Simulation summary

| crystal | space group | method | G_VRH [GPa] | Young's modulus (Voigt–Reuss–Hill average) [GPa] | Voigt-Reuss-Hill Poisson ratio ν_VRH | polycrystalline longitudinal elastic wave velocity v_l [km s⁻¹] | aggregate shear-wave velocity V_S [km s⁻¹] | Debye temperature (elastic) [K] |
|---|---|---|---|---|---|---|---|---|
| CrTa5 | No. 65 | SevenNet-l3i5 (machine-learned potential) | 36.68 | 103.6 | 0.412 | 4.029 | 1.556 | 202.4 |
| BaIn2P2 | C2/m | DFT (PBEsol) | 33.18 | 82.46 | 0.243 | 4.322 | 2.520 | 276.5 |